gaseous Rh(SiCl3)Cl2 / r2SCAN-D4//ωB97X-D3(BJ) (remark: a ground state's spin is unsure) / ΔE(singlet → triplet) -6.6 kJ/mol
gaseous Mo(OtBu)4 / PBE0-D3(BJ) (remark: a ground state's spin is unsure) / energy of the triplet above the singlet -6.1 kJ/mol